Computed values

| formula | space group | case | functional | largest lasting magnetic moment of any d shell in the paramagnetic regime [Bohr magnetons] | max. d-shell μ_inst [Bohr magnetons] |
|---|---|---|---|---|---|
| MnNiF6 | R-3 | (11-20) surface, 7.4 Å film | PBEsol+DMFT | 2.956 | 3.077 |